DFT results

Task: estimate the r²SCAN result for Zr on Ru's site at the top of the slip by 1/3[-12-10] on (10-10) in Ru (space group P63/mmc) (remark: not checked against measurements; the reference site may not be converged).
Answer: segregation energy at the site closest to the fault plane (negative = bound) -0.998 eV

Q: What does HSE06 on r2SCAN geometries (VASP) give for P on C's site at the quadruple Shockley stacking fault (4,4) on (0001) in SiC (space group P63mc) (4H polytype, Zhdanov numbers counted towards the Si face, charge +1) (remark: not checked against measurements; uncertain by about 0.01 eV from the potential step across the fault)?
A: The energy change on moving the guest from a bulk cubic site on its lower-energy side of the polar fault to the site nearest the fault plane (negative if bound) is 0.148 eV and the energy change on moving the guest from a bulk cubic site on its lower-energy side of the polar fault to the lowest-energy site near the fault (negative if bound) is 0.097 eV.